First-principles data

Within DFT-PBEsol, a neutral O vacancy (site 1 of 2) in BaSr2Ti3O9 (P-3m1) (30-atom cell) is found to have an average outward breathing displacement of the defect's nearest neighbours of 0.152 Å and a largest displacement of a host atom of 0.185 Å.
The point defect Al_P[0] (next to 1 Al and 3 In) in In2AlP2As (P3m1) (24-atom simulation cell, with respect to the elemental phases) was studied in DFT-PBE (remark: doubtful), where its energy of formation equals 2.67 eV.